| Formula | Symmetry | Case | Theory | Remark | Result |
|---|---|---|---|---|---|
| zinc-blende CdS | F-43m | Ir on Cd's site | r2SCAN | this charge state isn't settled | distance from the Ir atom to its nearest neighbour, S (charge +1) 2.30 Å; displacement of the Ir atom from the lattice site (charge +1) 0.02 Å |
| 1T-HfS2 | - | Ir replacing Hf | DD-RSH-CAM | - | distance from the Ir atom to its nearest neighbour, S (charge 0) 2.40 Å; displacement of the Ir atom from the lattice site (charge 0) 0.00 Å; distance from the Ir atom to its nearest neighbour, S (charge -1) 2.43 Å; displacement of the Ir atom from the lattice site (charge -1) 0.02 Å |